Compound & Symmetry & Method & ΔHf [eV atom⁻¹] & experimental value \\
\hline
Zr₃Te₄ & P3̄m1, trigonal & r²SCAN+D4 & -1.0 & - \\
ScVCoB6 & P2/m & r²SCAN & -0.7 & - \\
Ga₆CdAs₄Se₄ & P4̄2m, tetragonal & r²SCAN+rVV10 & -0.6 & - \\
MgCa₃Te₄ & Pm3̄m, cubic & r²SCAN+rVV10 & -1.7 & - \\
Ag₅Te₄ & Pmm2, orthorhombic & r²SCAN & 0.0 & - \\
MoRbBr₄ & P2₁/c, monoclinic & r²SCAN & -1.2 & - \\
W₃O₁₃P₂ & P2₁/c, monoclinic & r²SCAN+rVV10 & -2.3 & - \\
WBO₄ & I4₁/amd, tetragonal & r²SCAN+U & -2.3 & - \\
full-Heusler BiTlLi₂ & - & r²SCAN & -0.4 & - \\
IrCa₄Sr & C2/c, monoclinic & r²SCAN & -0.2 & - \\
zinc-blende ZnS & - & r²SCAN & -1.0 & formation enthalpy -204.1 kJ/mol (sphalerite, 298.15 K) \\
Mg₂LaLi & P4/nmm, tetragonal & r²SCAN & -0.1 & - \\
SrLa3LuSi3O13 & P21 & r²SCAN & -3.5 & - \\
LiMg2AlSe4 & I-42m & HSE & -1.3 & - \\
SnF3 & R-3c & r²SCAN+rVV10 & -2.5 & - \\
Nb₃Mg₂LiB₁₂ & P6/mmm, hexagonal & r²SCAN & -0.5 & - \\
Rb4Zn6Ga4SnSb12 & I-43m & r²SCAN & -0.3 & - \\
Sm₂O₄ & C2/m, monoclinic & r²SCAN & -3.2 & - \\
ScIn(OCN)₂(OH)₄ & P1, triclinic & HSE & -1.3 & - \\
wurtzite BeTe & - & HSE06+D3 & -0.4 & - \\
WTe₃O₉ & P6₃, hexagonal & r²SCAN+rVV10 & -1.5 & - \\
PbTl & P6₃/mmc, hexagonal & r²SCAN & 0.0 & - \\
Au & P3̄c1, trigonal & r²SCAN & 0.0 & - \\
Ag₂Te₃ & R3̄m, rhombohedral & r²SCAN & 0.0 & - \\
BiSbTe₂Se & R3m, rhombohedral & r²SCAN & -0.3 & - \\
L21 Co₂MnAs & - & r²SCAN & -0.2 & - \\
Fe₂SiS₄ & P4̄2m, tetragonal & r²SCAN & -0.6 & - \\
Nb2B & P42/mnm & r²SCAN & -0.3 & - \\
AlBe₂F₇ & C2, monoclinic & r²SCAN & -3.6 & - \\
NiCaN & P4₂/mmc, tetragonal & r²SCAN & -0.8 & - \\
Si₂CN₄ & Aea2, orthorhombic & PBE0 & -0.7 & - \\
Ga₂ZnGeN₄ & I4̄2m, tetragonal & HSE & -0.4 & - \\